{"formula": "cubic diamond (carbon)", "case": "carbon interstitial, q = -1, symmetry D2, approximately D2d", "xc": "PBEsol at r2SCAN's lattice", "d_min(C–C) at the defect [angstrom]": 1.299}